DFT results

According to r²SCAN+U, WO(PO4) in C2/c has an elastic constant C<sub>44</sub> of 38.3 GPa, an elastic constant C<sub>55</sub> of 155 GPa, an elastic constant C<sub>66</sub> of 42.4 GPa, an elastic constant C<sub>15</sub> of 75.5 GPa, an elastic constant C<sub>25</sub> of -3.3 GPa and an elastic constant C<sub>35</sub> of -62.3 GPa.
At the r2SCAN level, Ti<sub>5</sub>Ta<sub>2</sub>Nb<sub>4</sub> in C2/m, #12 shows an elastic constant C<sub>44</sub> of 32.5 GPa, an elastic constant C<sub>55</sub> of 24.0 GPa, an elastic constant C<sub>66</sub> of 35.6 GPa, an elastic constant C<sub>15</sub> of 1.6 GPa, an elastic constant C<sub>25</sub> of 0.8 GPa and an elastic constant C<sub>35</sub> of 0.2 GPa.
At the r2SCAN level, CaBiO<sub>3</sub> in R3, #146 shows an elastic constant C<sub>11</sub> of 202 GPa, an elastic constant C<sub>12</sub> of 102 GPa, an elastic constant C<sub>13</sub> of 82.5 GPa, an elastic constant C<sub>33</sub> of 132 GPa, an elastic constant C<sub>44</sub> of 53.1 GPa and an elastic constant C<sub>14</sub> of 0.6 GPa.
According to r2SCAN, SrGaF5 in C2/c has an elastic constant C<sub>11</sub> of 158 GPa, an elastic constant C<sub>12</sub> of 24.2 GPa, an elastic constant C<sub>13</sub> of 53.9 GPa, an elastic constant C<sub>22</sub> of 121 GPa, an elastic constant C<sub>23</sub> of 52.6 GPa and an elastic constant C<sub>33</sub> of 99.0 GPa.
According to r2SCAN, Y6P5Te in C2/m has an elastic constant C<sub>44</sub> of 73.2 GPa, an elastic constant C<sub>55</sub> of 73.4 GPa, an elastic constant C<sub>66</sub> of 60.5 GPa, an elastic constant C<sub>15</sub> of -17.6 GPa, an elastic constant C<sub>25</sub> of 19.3 GPa and an elastic constant C<sub>35</sub> of 0.4 GPa.
At the r2SCAN level, Bi<sub>2</sub>MgRuO<sub>6</sub> in P2<sub>1</sub>/c, #14 shows an elastic constant C<sub>44</sub> of 82.9 GPa, an elastic constant C<sub>55</sub> of 67.1 GPa, an elastic constant C<sub>66</sub> of 62.7 GPa, an elastic constant C<sub>15</sub> of -19.4 GPa, an elastic constant C<sub>25</sub> of -8.5 GPa and an elastic constant C<sub>35</sub> of -10.4 GPa.
At the r2SCAN level, orthorhombic silver aluminium oxide shows an elastic constant C<sub>44</sub> of 37.6 GPa, an elastic constant C<sub>55</sub> of 24.5 GPa and an elastic constant C<sub>66</sub> of 30.6 GPa.
At the r²SCAN+rVV10 level, CaSn<sub>4</sub>Te<sub>5</sub> in I4/mmm, #139 shows an elastic constant C<sub>11</sub> of 85.1 GPa, an elastic constant C<sub>12</sub> of 46.9 GPa, an elastic constant C<sub>13</sub> of 5.2 GPa, an elastic constant C<sub>33</sub> of 123 GPa, an elastic constant C<sub>44</sub> of 14.6 GPa and an elastic constant C<sub>66</sub> of 61.9 GPa.
At the r²SCAN+U+rVV10 level, HgCoF2 in R-3m (remark: elastically unstable) shows an elastic constant C<sub>11</sub> of 81.3 GPa, an elastic constant C<sub>12</sub> of 29.6 GPa, an elastic constant C<sub>13</sub> of 7.6 GPa, an elastic constant C<sub>33</sub> of 33.8 GPa, an elastic constant C<sub>44</sub> of -3.1 GPa and an elastic constant C<sub>14</sub> of 0.0 GPa.
According to r2SCAN, MnS2 in Pnnm has an elastic constant C<sub>11</sub> of 124 GPa, an elastic constant C<sub>12</sub> of 52.6 GPa, an elastic constant C<sub>13</sub> of 48.8 GPa, an elastic constant C<sub>22</sub> of 121 GPa, an elastic constant C<sub>23</sub> of 48.3 GPa and an elastic constant C<sub>33</sub> of 132 GPa.
At the r2SCAN level, Rb2CdCr2O8·2H2O in P-1 shows an elastic constant C<sub>11</sub> of 53.1 GPa, an elastic constant C<sub>12</sub> of 17.5 GPa, an elastic constant C<sub>13</sub> of 39.2 GPa, an elastic constant C<sub>22</sub> of 49.7 GPa, an elastic constant C<sub>23</sub> of 19.4 GPa and an elastic constant C<sub>33</sub> of 63.8 GPa.
According to r2SCAN, Pb<sub>2</sub>CdUO<sub>6</sub> in P2<sub>1</sub>/c, #14 has an elastic constant C<sub>44</sub> of 43.2 GPa, an elastic constant C<sub>55</sub> of 36.0 GPa, an elastic constant C<sub>66</sub> of 32.2 GPa, an elastic constant C<sub>15</sub> of 14.3 GPa, an elastic constant C<sub>25</sub> of 11.1 GPa and an elastic constant C<sub>35</sub> of 15.3 GPa.
According to r2SCAN, Fe₄NdB₄ in P4₂/n, No. 86 has an elastic constant C<sub>11</sub> of 302 GPa, an elastic constant C<sub>12</sub> of 118 GPa, an elastic constant C<sub>13</sub> of 48.9 GPa, an elastic constant C<sub>33</sub> of 391 GPa, an elastic constant C<sub>44</sub> of 100 GPa and an elastic constant C<sub>66</sub> of 113 GPa.
At the r2SCAN level, CaZnP<sub>2</sub>O<sub>7</sub> in P2<sub>1</sub>/c, #14 shows an elastic constant C<sub>11</sub> of 154 GPa, an elastic constant C<sub>12</sub> of 60.3 GPa, an elastic constant C<sub>13</sub> of 42.1 GPa, an elastic constant C<sub>22</sub> of 140 GPa, an elastic constant C<sub>23</sub> of 51.5 GPa and an elastic constant C<sub>33</sub> of 104 GPa.
At the r2SCAN level, Ca2RhGa3 in P63/mmc shows an elastic constant C<sub>11</sub> of 125 GPa, an elastic constant C<sub>12</sub> of 41.0 GPa, an elastic constant C<sub>13</sub> of 47.7 GPa, an elastic constant C<sub>33</sub> of 182 GPa and an elastic constant C<sub>44</sub> of 58.6 GPa.
According to r2SCAN, CaMg<sub>2</sub>Zn<sub>9</sub> in R-3m, #166 has an elastic constant C<sub>11</sub> of 134 GPa, an elastic constant C<sub>12</sub> of 46.6 GPa, an elastic constant C<sub>13</sub> of 37.0 GPa, an elastic constant C<sub>33</sub> of 163 GPa, an elastic constant C<sub>44</sub> of 41.3 GPa and an elastic constant C<sub>14</sub> of 12.1 GPa.
At the r²SCAN+rVV10 level, SrSnS2 in P4/mmm shows an elastic constant C<sub>11</sub> of 102 GPa, an elastic constant C<sub>12</sub> of 52.9 GPa, an elastic constant C<sub>13</sub> of 18.1 GPa, an elastic constant C<sub>33</sub> of 138 GPa, an elastic constant C<sub>44</sub> of 17.0 GPa and an elastic constant C<sub>66</sub> of 60.0 GPa.
According to r²SCAN+U, La<sub>2</sub>MgCoO<sub>6</sub> in R-3, #148 has an elastic constant C<sub>15</sub> of 15.6 GPa.
According to r2SCAN, Sr<sub>2</sub>MnN<sub>3</sub> in P-1, #2 has an elastic constant C<sub>45</sub> of -1.0 GPa, an elastic constant C<sub>46</sub> of -0.3 GPa and an elastic constant C<sub>56</sub> of -7.5 GPa.
According to r2SCAN, Ba2Au2Al in C2/m has an elastic constant C<sub>44</sub> of 8.9 GPa, an elastic constant C<sub>55</sub> of 13.8 GPa, an elastic constant C<sub>66</sub> of 12.5 GPa, an elastic constant C<sub>15</sub> of -3.0 GPa, an elastic constant C<sub>25</sub> of -0.2 GPa and an elastic constant C<sub>35</sub> of -3.3 GPa.
According to r2SCAN, Ta<sub>3</sub>AlB<sub>8</sub> in P6/mmm, #191 has an elastic constant C<sub>11</sub> of 597 GPa, an elastic constant C<sub>12</sub> of 71.2 GPa, an elastic constant C<sub>13</sub> of 167 GPa, an elastic constant C<sub>33</sub> of 397 GPa and an elastic constant C<sub>44</sub> of 116 GPa.
At the r2SCAN level, TmFe6Sn6 in P6/mmm shows an elastic constant C<sub>11</sub> of 202 GPa, an elastic constant C<sub>12</sub> of 61.0 GPa, an elastic constant C<sub>13</sub> of 42.6 GPa, an elastic constant C<sub>33</sub> of 254 GPa and an elastic constant C<sub>44</sub> of 48.7 GPa.
According to r2SCAN, Ti<sub>4</sub>Cu<sub>3</sub>Zn<sub>2</sub> in C2/m, #12 has an elastic constant C<sub>46</sub> of -6.3 GPa.
According to r2SCAN, CaFeAuP in P4/nmm has an elastic constant C<sub>11</sub> of 151 GPa, an elastic constant C<sub>12</sub> of 69.4 GPa, an elastic constant C<sub>13</sub> of 44.5 GPa, an elastic constant C<sub>33</sub> of 97.8 GPa, an elastic constant C<sub>44</sub> of 19.0 GPa and an elastic constant C<sub>66</sub> of 74.6 GPa.
At the r2SCAN level, Rh<sub>4</sub>Zn<sub>5</sub>Ge in C2/m, #12 shows an elastic constant C<sub>44</sub> of 74.1 GPa, an elastic constant C<sub>55</sub> of 39.4 GPa, an elastic constant C<sub>66</sub> of 71.5 GPa, an elastic constant C<sub>15</sub> of 13.2 GPa, an elastic constant C<sub>25</sub> of 3.7 GPa and an elastic constant C<sub>35</sub> of -35.1 GPa.
At the r2SCAN level, SnSi(PO4)2 in C2/m shows an elastic constant C<sub>44</sub> of 54.9 GPa, an elastic constant C<sub>55</sub> of 45.9 GPa, an elastic constant C<sub>66</sub> of 75.9 GPa, an elastic constant C<sub>15</sub> of -23.9 GPa, an elastic constant C<sub>25</sub> of -21.7 GPa and an elastic constant C<sub>35</sub> of -19.3 GPa.
At the r2SCAN level, LaNi<sub>2</sub>Si<sub>3</sub> in I4/mmm, #139 shows an elastic constant C<sub>11</sub> of 222 GPa, an elastic constant C<sub>12</sub> of 42.4 GPa, an elastic constant C<sub>13</sub> of 94.1 GPa, an elastic constant C<sub>33</sub> of 197 GPa, an elastic constant C<sub>44</sub> of 83.4 GPa and an elastic constant C<sub>66</sub> of 53.3 GPa.
According to r²SCAN+rVV10, Na<sub>2</sub>YbCdSb<sub>2</sub> in Pmc2<sub>1</sub>, #26 has an elastic constant C<sub>44</sub> of 19.7 GPa, an elastic constant C<sub>55</sub> of 24.4 GPa and an elastic constant C<sub>66</sub> of 11.3 GPa.
At the r2SCAN level, Th<sub>2</sub>CoB<sub>10</sub> in Pbam, #55 shows an elastic constant C<sub>11</sub> of 443 GPa, an elastic constant C<sub>12</sub> of 138 GPa, an elastic constant C<sub>13</sub> of 65.8 GPa, an elastic constant C<sub>22</sub> of 448 GPa, an elastic constant C<sub>23</sub> of 63.1 GPa and an elastic constant C<sub>33</sub> of 539 GPa.
According to r²SCAN+rVV10, C<sub>16</sub>H<sub>12</sub>MnN<sub>2</sub>O<sub>4</sub> in P-1, #2 has an elastic constant C<sub>44</sub> of 13.9 GPa, an elastic constant C<sub>55</sub> of 17.1 GPa, an elastic constant C<sub>66</sub> of 10.2 GPa, an elastic constant C<sub>14</sub> of 2.3 GPa, an elastic constant C<sub>15</sub> of -4.1 GPa and an elastic constant C<sub>16</sub> of 0.6 GPa.
According to r2SCAN, Ca<sub>3</sub>Ga<sub>2</sub>N<sub>4</sub> in C2/m, #12 has an elastic constant C<sub>46</sub> of 2.4 GPa.
According to r²SCAN+U, cubic double perovskite Sr<sub>2</sub>CrNbO<sub>6</sub> has an elastic constant C<sub>11</sub> of 351 GPa, an elastic constant C<sub>12</sub> of 94.7 GPa and an elastic constant C<sub>44</sub> of 102 GPa.